Computed values

Within PBEsol on HSE06 geometries, Cu on Si's site in diamond cubic Si (Fd-3m) (charge 0, spin 1/2, about Cs symmetry, nucleus: Si with 4 Si at 2.36 to 2.37 Å, 3.87 Å from the atom with the most spin, mean of 2 alike) (remark: not the lowest state that a search found; not HSE06's ground state; a mean over unlike nuclei or directions; may be spin-contaminated; sensitive to the k-mesh; the isotropic part lacks core polarization) is found to have a ²⁹Si a_iso of -7.27 MHz and a ²⁹Si anisotropic hyperfine parameter b (with A∥ = a + 2b) of -2.27 MHz.
An Al atom (bonded to 3 N, and to 2 Ru and Al of the surface) of intact adsorbed Al(NMe2)3 on bare RuAl(110) (coverage 1.00 per nm²) was studied in r2SCAN ΔSCF on r2SCAN+rVV10 geometries (remark: not checked against measurements), where its core-level Al 2p3/2 binding-energy shift (relative to Al bonded to 3 N in gaseous Al(NMe2)3, after adding the adsorbate-free surface's work function) equals -0.62 eV, its initial-state part of the Al 2p3/2 shift (relative to Al bonded to 3 N in gaseous Al(NMe2)3, after adding the adsorbate-free surface's work function) equals 1.77 eV and its final-state (screening) part of the Al 2p3/2 shift (relative to Al bonded to 3 N in gaseous Al(NMe2)3, after adding the adsorbate-free surface's work function) equals -2.39 eV.
An I atom (bonded to Si) of intact adsorbed SiH2I2 on Mo(110)-(2×1) with 0.5 ML of O in threefold hollow sites (at a coverage of 0.89/nm²) was studied in RPBE ΔSCF on r2SCAN+rVV10 geometries (remark: not checked against measurements; at best metastable, as a reacted form is lower), where its I 3d5/2 binding energy plus the adsorbate-free surface's work function minus the 3d5/2 binding energy of I bonded to Si in gaseous SiH2I2 equals -1.20 eV.
antipolar orthorhombic (Pbca) ZrO2 with Ce on 12.5% of the cation sites, with the dopants filling adjacent cation planes in turn, normal to the polar phase's a axis (stress-free, Zr28Ce4O64 cell) was studied in GGA-PBEsol, where its pseudocubic lattice parameter, shortest axis equals 5.076 Å, its intermediate pseudocubic lattice constant equals 5.115 Å and its longest pseudocubic lattice parameter equals 5.287 Å.
Within r²SCAN, interstitial Ta in amorphous WSi2 (initially placed in the largest voids and relaxed, averaged over sites) (remark: a learned potential made the glass) is found to have a Bader effective charge of Ta at the easiest hop's saddle, positive for electron loss of 0.93 e, a volume enclosed by the zero-flux surfaces around Ta at the lowest-barrier hop's saddle point of 14.9 Å^3, a magnetic moment of Ta at the saddle point of the jump with the lowest migration barrier of 0.0 μB and a NN distance of Ta (saddle point, lowest-barrier hop) of 2.50 Å.
Within HSE, interstitial H next to interstitial O in monoclinic ZrO2 (P21/c) (charge 0, spin 1/2, about C1 symmetry, nucleus: Zr with 8 O at 2.06 to 2.36 Å, 4.26 Å from the atom with the most spin) (remark: this charge is never the stable one) is found to have a ⁹¹Zr quadrupole coupling constant C_Q of -29.3 MHz, a η_EFG of 0.42, a local spin population from Voronoi analysis of 0.008 electrons, a net s-electron spin within the atom's projector augmented-wave sphere of 0.001 electrons, a N_p↑ − N_p↓ in the atom's PAW sphere of 0.001 electrons and an atomic d spin population ρ_d (PAW sphere) of 0.004 electrons.
The point defect H_{i} in magnesium oxide (MgO) (Fm-3m) (charge state +1) was studied in r²SCAN, where its q_Bader(O) for one atom 1.0 Å from the defect center equals -1.50 e, its mean Bader charge per atom for 3 Mg atoms lying 1.9 Å from the defect center equals 1.66 e, its mean Bader charge per atom for 3 O atoms lying 2.2 Å from the defect center equals -1.66 e, its q_Bader(Mg) for one atom 2.7 Å from the defect center equals 1.67 e, its mean Bader charge per atom for 3 Mg atoms lying 2.8 Å from the defect center equals 1.67 e and its mean Bader charge per atom for 4 O atoms lying 3.1 Å from the defect center equals -1.67 e.
Within HSE, the point defect Cl_{N} in ordered Sc0.125Al0.875N (Cm) (ordered alloy, Wyckoff position 2a, coordinated by 4 Al at an average distance of 1.94 Å) is found to have a most positive stable charge of 2 e and a lowest value of q among the stable charge states of -1 e.
Within LAK on r2SCAN geometries, a Zn atom (bonded to 4 O; 2.57 Å from the defect) at an O vacancy holding two H (charge 0; as two H on metals; the missing O was bonded to 1 In, 1 Ga and 2 Zn; nearest metals Zn at 1.7 Å, Ga at 1.9 Å, Zn at 2.3 Å, In at 2.4 Å and Zn at 3.5 Å) in amorphous In-Ga-Zn-O (In:Ga:Zn = 1:3:2) (remark: such values missed their lab check; a learned potential made the glass) is found to have a ⁶⁷Zn NMR quadrupolar coupling parameter C_Q of 19.2 MHz.
gaseous SCl⁻ (singlet, anion of: sulfur monochloride) was studied in ωB97X-D3(BJ), where its S–Cl distance equals 2.097 Å.
Within ωB97M-V//ωB97X-D3(BJ), gaseous MoCl4(NH2) (name: amidotetrachloromolybdenum) (remark: not checked against measurements) is found to have an adiabatic ionisation potential (AIP) of 9.20 eV, a vertical electron affinity (VEA) of 3.59 eV, an EA_ad of 3.93 eV and an anion VDE of 4.12 eV.
Al(Me-amd)(C2H5)(a) → Al(C2H5)(a) + Me-amd(a) over CoAl(110) with Al/Co termination (Me-amd: N,N'-dimethylacetamidinate) was studied in rev-vdW-DF2, where its r(Al···N) of the scissile bond in the transition structure equals 2.65 Å, its magnitude of the imaginary frequency at the transition state in the rigid-slab approximation equals 35 cm⁻¹, its q_ads(TS), net Bader charge equals 0.17 e and its zero-point energy contribution to the forward activation barrier equals 0.00 eV.